r2SCAN meta-GGA run on triclinic CdAu₄Pd₇ [P1̄, No. 2] finished: density = 14.17 g/cm³, energy above competing phases = -4 meV/atom, cohesive energy = 3.80 eV/atom, states at Fermi level = 0.52 per eV per atom
perturbation theory (r2SCAN) run on monoclinic Bi₃LaTe₆ [P2₁/m, No. 11] finished: electronic permittivity, as AMSET was given it = 15.3